Calculated properties

crystal & symmetry & system & method & computed VBM–CBM gap [eV] \\
\hline
ordered Ga$_{0.5}$Al$_{0.5}$Se & I4/mcm, #140 & +1.5% equibiaxial strain in (001), other strain components zero & vdW-DF-C09 & 0.25 \\